Computed values

## TiNbCAs (space group #164), neutral C antisite on the As site, 32-atom cell, from the pure elements
r2SCAN+rVV10 results
formation energy E_f: 2.6 eV

## zinc-blende GaP, Se on the Ga site, 1 in 16
DD-r2SCANH results
theoretical energy gap between occupied and unoccupied states: 0.823 eV
net spin magnetic moment per cell: 1 μ_B
largest atomic spin magnetic moment: 0.336 μ_B

## ZrRhCuZn (space group #22)
r²SCAN results
lattice constant a: 5.682 Å
cell length b: 5.684 Å
unit-cell edge length c: 7.506 Å
ρ: 8.852 g/cm3
avg. NN distance rNN: 2.749 Å
mean nearest-neighbour (NN) distance of zirconium for a coordination number of 12: 2.780 Å

## AgBC4N4 (space group #215), Au on the Ag site, 1 in 4
HSEsol results
theoretical maximum bandgap in the neighbourhood of the Fermi energy: 5.234 eV
theoretical energy gap between occupied and unoccupied states: 5.234 eV

## Zr5Si3N (space group #162), neutral N vacancy defect, 54-atom cell
GAM results
density of states within about 0.4 eV of the Fermi energy: 0.469 states/eV per atom

## TaIrCo4 (space group #216), Zn on the Co site, 1 in 16
HSE results
remark: doubtful: the cells may be in different spin or electronic states, so their differences needn't come from the stated change
density of states within about 0.4 eV of the Fermi energy: 0.316 states/eV per atom
DOS spin polarization near EF: -57.55 %

## Ba3Pd4Au4 (space group #121), neutral interstitial H atom, 33-atom cell
r2SCAN+SOC results
density of states within about 0.4 eV of the Fermi energy: 0.210 states/eV per atom

## Sc6Te3SeS2 (space group #12)
HSE results
density of states within about 0.4 eV of the Fermi energy: 0.331 states/eV per atom

## Bi3SbSe8 (space group #1)
rev-vdW-DF2 results
formation energy referenced to the C2/m phases of SbSe2 and BiSe2: 0.705 meV/atom

## Co3Si(1 0 1) (space group #140), 4.0 Å film
HSEsol results
magnetic moment per atom: 1.4 μB per atom

## Cu2SiSSe2 (space group Cmc21), (100) surface, 5.7 Å film
GGA-PBEsol results
CBM depth below vacuum: 3.9 eV

## Y8Ti(1 0 0) (space group #139), 10.4 Å film
r2SCAN+D3(BJ)-ATM+SOC results
WF: 3.0 eV

## In4PAs3(11-20) (space group #166), 5.9 Å film
GGA-PBEsol results
WF: 4.6 eV

## MnCoZn2 (space group #139)
GGA-PBEsol results
magnetic moment per atom: 1.1 μB per atom

## Y3Ru2Au (space group #123)
GGA-PBEsol results
density of states within about 0.4 eV of the Fermi energy: 0.508 states/eV per atom

## Rh5Cu(1 1 0) (space group #12), 6.8 Å film
r²SCAN results
WF: 4.6 eV